Calculated properties

crystal  functional  remark  result
amorphous Co66Fe20B14  r2SCAN meta-GGA  a learned potential made the glass  harmonic c_V at 500 K 0.460 kJ/(kg K); harmonic c_V at 600 K 0.467 kJ/(kg K)
glassy 56SiO₂·39MgO·5TiO₂  r²SCAN+rVV10  a learned potential made the glass  harmonic c_V at 500 K 0.997 kJ/(kg K); harmonic c_V at 600 K 1.05 kJ/(kg K)
glassy B₀.₆₆Zr₀.₁₆Al₀.₁₃Si₀.₀₅O₀.₈₃₆N₀.₅₁₃  r²SCAN+rVV10  a learned potential made the glass  harmonic c_V at 100 K 0.229 kJ/(kg K); harmonic c_V at 150 K 0.364 kJ/(kg K); harmonic c_V at 200 K 0.485 kJ/(kg K); harmonic c_V at 250 K 0.590 kJ/(kg K); harmonic c_V at room temperature 0.680 kJ/(kg K); harmonic c_V at 400 K 0.823 kJ/(kg K)
amorphous Zr60La40 oxynitride with 30% N  r²SCAN+rVV10  a learned potential made the glass  harmonic c_V at 500 K 0.434 kJ/(kg K); harmonic c_V at 600 K 0.446 kJ/(kg K)
glassy 35.1Ga₂O₃·37.8GeO₂·27WO₃  r²SCAN+rVV10  a learned potential made the glass; the cells have voids  harmonic c_V at 500 K 0.510 kJ/(kg K); harmonic c_V at 600 K 0.531 kJ/(kg K)
amorphous Si50Li25Sr25 oxide  r²SCAN+rVV10  a learned potential made the glass  harmonic c_V at 100 K 0.270 kJ/(kg K); harmonic c_V at 150 K 0.404 kJ/(kg K); harmonic c_V at 200 K 0.511 kJ/(kg K); harmonic c_V at 250 K 0.596 kJ/(kg K); harmonic c_V at room temperature 0.664 kJ/(kg K); harmonic c_V at 400 K 0.762 kJ/(kg K)
melt-quenched amorphous La₄₄Ti₂₆Ca₂₄W₆  r2SCAN meta-GGA  a learned potential made the glass; the alloy has partly unmixed  harmonic c_V at 500 K 0.262 kJ/(kg K); harmonic c_V at 600 K 0.263 kJ/(kg K)
glassy Al₀.₈₂Si₀.₁₈O₀.₆₃₆N₀.₆₃₆  r²SCAN+rVV10  a learned potential made the glass  harmonic c_V at 500 K 0.999 kJ/(kg K); harmonic c_V at 600 K 1.06 kJ/(kg K)
glassy Si₀.₈₁La₀.₁B₀.₀₉O₀.₃₁₆N₁.₀₅₉  r²SCAN+rVV10  a learned potential made the glass  harmonic c_V at 100 K 0.174 kJ/(kg K); harmonic c_V at 150 K 0.298 kJ/(kg K); harmonic c_V at 200 K 0.411 kJ/(kg K); harmonic c_V at 250 K 0.509 kJ/(kg K); harmonic c_V at room temperature 0.593 kJ/(kg K); harmonic c_V at 400 K 0.719 kJ/(kg K)
amorphous In85Zn15 oxide  r²SCAN+rVV10  a learned potential made the glass  harmonic c_V at 100 K 0.173 kJ/(kg K); harmonic c_V at 150 K 0.247 kJ/(kg K); harmonic c_V at 200 K 0.304 kJ/(kg K); harmonic c_V at 250 K 0.344 kJ/(kg K); harmonic c_V at room temperature 0.372 kJ/(kg K); harmonic c_V at 400 K 0.406 kJ/(kg K)
glassy 60.6HfO₂·14.3Ta₂O₅·25.1SiO₂  r²SCAN+rVV10  a learned potential made the glass  harmonic c_V at 100 K 0.129 kJ/(kg K); harmonic c_V at 150 K 0.192 kJ/(kg K); harmonic c_V at 200 K 0.241 kJ/(kg K); harmonic c_V at 250 K 0.280 kJ/(kg K); harmonic c_V at room temperature 0.309 kJ/(kg K); harmonic c_V at 400 K 0.349 kJ/(kg K)
amorphous Ge72Si15Bi13 oxide  r²SCAN+rVV10  a learned potential made the glass; the cells have voids  harmonic c_V at 500 K 0.544 kJ/(kg K); harmonic c_V at 600 K 0.569 kJ/(kg K)
melt-quenched amorphous Co₆₀Ti₁₉Si₇B₁₄  r2SCAN meta-GGA  a learned potential made the glass  harmonic c_V at 500 K 0.492 kJ/(kg K); harmonic c_V at 600 K 0.500 kJ/(kg K)
glassy Ge₁₇Sb₁₁Te₇₂  r²SCAN+rVV10  a learned potential made the glass  harmonic c_V at 100 K 0.174 kJ/(kg K); harmonic c_V at 150 K 0.193 kJ/(kg K); harmonic c_V at 200 K 0.201 kJ/(kg K); harmonic c_V at 250 K 0.205 kJ/(kg K); harmonic c_V at room temperature 0.207 kJ/(kg K); harmonic c_V at 400 K 0.209 kJ/(kg K)
amorphous Zr50Hf27La23 oxide  r²SCAN+rVV10  a learned potential made the glass  harmonic c_V at 500 K 0.417 kJ/(kg K); harmonic c_V at 600 K 0.429 kJ/(kg K)
melt-quenched amorphous Fe₇₉Co₆B₈P₇  r2SCAN meta-GGA  a learned potential made the glass  harmonic c_V at 100 K 0.241 kJ/(kg K); harmonic c_V at 150 K 0.335 kJ/(kg K); harmonic c_V at 200 K 0.387 kJ/(kg K); harmonic c_V at 250 K 0.417 kJ/(kg K); harmonic c_V at room temperature 0.436 kJ/(kg K); harmonic c_V at 400 K 0.458 kJ/(kg K)
amorphous Si51Y25La18Zr6 oxide  r²SCAN+rVV10  a learned potential made the glass  harmonic c_V at 100 K 0.209 kJ/(kg K); harmonic c_V at 150 K 0.311 kJ/(kg K); harmonic c_V at 200 K 0.390 kJ/(kg K); harmonic c_V at 250 K 0.451 kJ/(kg K); harmonic c_V at room temperature 0.500 kJ/(kg K); harmonic c_V at 400 K 0.569 kJ/(kg K)
amorphous B45N45C10 at 1.925 g/cm³  r²SCAN+rVV10  a learned potential made the glass  harmonic c_V at 500 K 1.33 kJ/(kg K); harmonic c_V at 600 K 1.48 kJ/(kg K)
glassy 44.9Nb₂O₅·29TiO₂·10.1SiO₂·15.9TeO₂  r²SCAN+rVV10  a learned potential made the glass  harmonic c_V at 500 K 0.600 kJ/(kg K); harmonic c_V at 600 K 0.623 kJ/(kg K)
glassy Ge₂₅As₁₇Te₁₄Se₄₄  r²SCAN+rVV10  a learned potential made the glass  harmonic c_V at 100 K 0.207 kJ/(kg K); harmonic c_V at 150 K 0.247 kJ/(kg K); harmonic c_V at 200 K 0.267 kJ/(kg K); harmonic c_V at 250 K 0.277 kJ/(kg K); harmonic c_V at room temperature 0.283 kJ/(kg K); harmonic c_V at 400 K 0.290 kJ/(kg K)
glassy Si₁₆Sb₂₀Se₆₄  r²SCAN+rVV10  a learned potential made the glass  harmonic c_V at 100 K 0.209 kJ/(kg K); harmonic c_V at 150 K 0.248 kJ/(kg K); harmonic c_V at 200 K 0.270 kJ/(kg K); harmonic c_V at 250 K 0.283 kJ/(kg K); harmonic c_V at room temperature 0.292 kJ/(kg K); harmonic c_V at 400 K 0.301 kJ/(kg K)
amorphous Co60Fe20B20  r2SCAN meta-GGA  a learned potential made the glass  harmonic c_V at 500 K 0.484 kJ/(kg K); harmonic c_V at 600 K 0.492 kJ/(kg K)
glassy 59.4SiO₂·14.3Al₂O₃·26.3ZrO₂  r²SCAN+rVV10  a learned potential made the glass  harmonic c_V at 100 K 0.233 kJ/(kg K); harmonic c_V at 150 K 0.365 kJ/(kg K); harmonic c_V at 200 K 0.474 kJ/(kg K); harmonic c_V at 250 K 0.563 kJ/(kg K); harmonic c_V at room temperature 0.635 kJ/(kg K); harmonic c_V at 400 K 0.741 kJ/(kg K)
glassy Si₆₂H₃₈ (ρ = 1.868 g/cm³)  r²SCAN+rVV10  a learned potential made the glass  harmonic c_V at 500 K 1.09 kJ/(kg K); harmonic c_V at 600 K 1.14 kJ/(kg K)